Calculated properties

DFT-r2SCAN gives tetragonal FeNi2Rh5 (space group I4/mmm, No. 139) a width of hyperbolic range of 0.00 eV and a mean interband ε2 from 800 to 2500 nm of 85. DFT-r2SCAN predicts that monoclinic LaAu9Ga3 (space group C2/m, No. 12) has a width of hyperbolic range of 0.00 eV and a mean interband ε2 from 800 to 2500 nm of 57. DFT-r2SCAN gives tetragonal Ca5AuSn4 (space group P4/mmm, No. 123) a width of hyperbolic range of 0.00 eV and a mean interband ε2 from 800 to 2500 nm of 23. DFT-r2SCAN predicts that orthorhombic Sr4AuGa3 (space group Pmm2, No. 25) has a width of hyperbolic range of 0.00 eV and a mean interband ε2 from 800 to 2500 nm of 25.